Within r2SCAN and r2SCAN+rVV10, cubic LaSr3P3 (space group P2_13, #198) is found to have a maximum polar-mode LO frequency ω_LO of 297 cm-1.

Within r2SCAN+U and HSE06, monoclinic CoLa2GeO6 (space group P2_1/c, #14) is found to have a maximum polar-mode LO frequency ω_LO of 667 cm-1.

Within r2SCAN and r2SCAN+rVV10, rhombohedral AlTe (space group R3m, #160) is found to have a maximum polar-mode LO frequency ω_LO of 438 cm-1.

AgCd2AlS4 (space group I-42m) was studied in r²SCAN, where its maximum polar-mode LO frequency ω_LO equals 459 cm-1.

rhombohedral AlSbO3 (space group R-3, #148) was studied in r2SCAN and r2SCAN+rVV10, where its maximum polar-mode LO frequency ω_LO equals 823 cm-1.

Within r2SCAN and r2SCAN+rVV10, monoclinic CdAg2SiTe2Se2 (space group C2, #5) is found to have a maximum polar-mode LO frequency ω_LO of 413 cm-1.

monoclinic AgS2O6F2 (space group P2_1/c, #14) was studied in r2SCAN and HSE06, where its maximum polar-mode LO frequency ω_LO equals 1347 cm-1.

Within r2SCAN and r2SCAN+rVV10, α-PbO (space group P4/nmm) is found to have a maximum polar-mode LO frequency ω_LO of 491 cm-1.

monoclinic AsSF (space group P2_1/m, #11) was studied in r2SCAN and r2SCAN+rVV10, where its maximum polar-mode LO frequency ω_LO equals 596 cm-1.

Within r2SCAN and r2SCAN+rVV10, chalcopyrite MgSnAs2 (space group I-42d) is found to have a maximum polar-mode LO frequency ω_LO of 309 cm-1.

orthorhombic SnAg2BaS4 (space group I222, #23) was studied in r²SCAN, where its maximum polar-mode LO frequency ω_LO equals 368 cm-1.

Within r²SCAN, hexagonal Al3ScC3 (space group P6_3/mmc, #194) is found to have a maximum polar-mode LO frequency ω_LO of 856 cm-1.

Within r²SCAN, YSbO4 (space group C2/c) is found to have a maximum polar-mode LO frequency ω_LO of 765 cm-1.

orthorhombic CdKCl3 (space group Pnma, #62) was studied in r2SCAN and r2SCAN+rVV10, where its maximum polar-mode LO frequency ω_LO equals 263 cm-1.

Within r²SCAN, trigonal Ca10P6O24Se (space group P-3, #147) is found to have a maximum polar-mode LO frequency ω_LO of 1140 cm-1.

Within r2SCAN and r2SCAN+rVV10, trigonal Sr2BaAs2 (space group P-3m1, #164) is found to have a maximum polar-mode LO frequency ω_LO of 198 cm-1.